Calculated properties

According to DFT (r2SCAN), the Pd interstitial in cubic ordered Mg0.125Zn0.875Se (F-43m, no. 216) (chemically ordered alloy) has a nearest-neighbor Pd-Zn distance (charge state +2) of 2.68 Å and a nearest-neighbor Pd-Zn distance (charge state 0) of 2.48 Å.